Simulation summary

At the evGW0 level, InNbO4 (P2/c) shows a theoretical E_g of 5.32 eV.
At the a fit to the RPA's screening (on r2SCAN's bands) level, Zn2SeS (P-4m2) shows a range-separation parameter of 1.26 Å⁻¹.
According to r²SCAN, Sr2Si5N8 (Pmn21) has an atomic volume of 12.1 Å3/atom.
According to r2SCAN+D4, Ga2S3(10-11) surface (R-3m) (remark: perhaps lowered by a distortion) has a surface energy of 0.34 J/m².